Computed values

Within vdW-DF2, Ta₂Ir₅RuGe₄ (space group I4/mmm) is found to have a near-Fermi-level density of states (DOS, window half-width ≈ 0.4 eV) of 0.461 states/eV per atom.